Simulation summary

Li2CuP2O7 (space group C2/c) by r²SCAN -> total magnetic moment per atom 0.00 Bohr magnetons per atom
barium copper phosphide BaCuP (space group P63/mmc) by r²SCAN + spin-orbit coupling (remark: The undoped crystal's own electrons and holes change the coefficient by 10 μV/K or more up to 10²⁰ per cm³ at 300 K, up to 10²¹ at 600 K and up to 10²¹ at 900 K, and the second set's often at heavier doping and lower temperature too. Those values, of which some even have their sign reversed, hang on the overlap, and on giving electrons and holes the same relaxation time. r2SCAN can close a real gap. HSE06 gives these bands no gap) -> ratio of electrical conductivity to relaxation time at room temperature without doping 39 ×10¹⁸ per Ω m s, ratio of electrical conductivity to relaxation time at 600 K without doping 41 ×10¹⁸ per Ω m s, ratio of electrical conductivity to relaxation time at 900 K without doping 45 ×10¹⁸ per Ω m s
Ni(SO4)2 (space group C2/m) by r²SCAN+U+rVV10 and PBEsol+U -> static dielectric constant 12.5
Ca3Al2N4 (space group C2/c), electrons by r²SCAN + spin-orbit coupling -> Seebeck coefficient (1e+18 cm⁻³ doping, 300 K) -537 uV/K, Seebeck coefficient (1e+19 cm⁻³ doping, 300 K) -340 uV/K, Seebeck coefficient (1e+20 cm⁻³ doping, 300 K) -155 uV/K, Seebeck coefficient (1e+21 cm⁻³ doping, 300 K) -40 uV/K
silver zinc fluoride AgZnF4 (space group P21/c) by r²SCAN -> per-axis rms displacement of Ag atoms from equilibrium at 0 K 0.040 angstrom, per-axis rms displacement of Zn atoms from equilibrium at 0 K 0.043 angstrom, per-axis rms displacement of F atoms from equilibrium at 0 K 0.068 angstrom
SrMgBiF (space group P4/nmm) by r²SCAN+rVV10 -> mean on-site force constant Φii of Sr 71 N/m, mean on-site force constant Φii of Mg 76 N/m, mean on-site force constant Φii of Bi 91 N/m, mean on-site force constant Φii of F 54 N/m
Rh2O3 (space group Pbcn) by r²SCAN -> vibrational Helmholtz energy A_vib at 50 K 77 meV per atom, vibrational Helmholtz energy A_vib at 100 K 76 meV per atom, vibrational Helmholtz energy A_vib at 200 K 71 meV per atom, vibrational Helmholtz energy A_vib at 298 K 59 meV per atom, vibrational Helmholtz energy A_vib at 600 K -11 meV per atom, vibrational Helmholtz energy A_vib at 1000 K -159 meV per atom
(H3O)LiSO4 (space group Pna21), p-type conduction by HSE06 + spin-orbit coupling (remark: The holes are so heavy that they may hop rather than move in bands, which the calculation assumes) -> maximum power factor divided by relaxation time at room temperature 7.6 ×10¹⁰ W/(m K² s), maximum power factor divided by relaxation time at 600 K 8.1 ×10¹⁰ W/(m K² s), maximum power factor divided by relaxation time at 900 K 6.8 ×10¹⁰ W/(m K² s)
LaAsS (space group Pnma) by r²SCAN -> La-projected ⟨ωph⟩ 117 cm^-1, As-projected ⟨ωph⟩ 140 cm^-1, S-projected ⟨ωph⟩ 223 cm^-1
Ag3NbTe2Se2 (space group Cmm2) by r²SCAN+rVV10 -> rms displacement of Te along the a axis at 298 K 0.127 angstrom, b-axis RMS displacement of Te at 298 K 0.152 angstrom, root mean square atomic displacement (Te, ∥ c, 298 K) 0.148 angstrom, rms displacement of Se along the a axis at 298 K 0.151 angstrom, b-axis RMS displacement of Se at 298 K 0.129 angstrom, root mean square atomic displacement (Se, ∥ c, 298 K) 0.140 angstrom
rhombohedral Bi2Se3 by r²SCAN+rVV10 -> per-axis rms displacement of Bi atoms from equilibrium at 298 K 0.114 angstrom, per-axis rms displacement of Se atoms from equilibrium at 298 K 0.107 angstrom
strontium zinc arsenide Sr2ZnAs2 (space group Cmc21) by r²SCAN + spin-orbit coupling (remark: The undoped crystal's own electrons and holes change the coefficient by 10 μV/K or more up to 10¹⁸ per cm³ at 900 K, and the second set's often at heavier doping and lower temperature too. Those values hang on the gap, and on giving electrons and holes the same relaxation time. r2SCAN usually makes a gap too narrow. HSE06 gives these bands a gap of 1.12 eV) -> equilibrium electron-hole pair density of the undoped crystal at 600 K 3.5e+15 cm⁻³, equilibrium electron-hole pair density of the undoped crystal at 900 K 1.4e+17 cm⁻³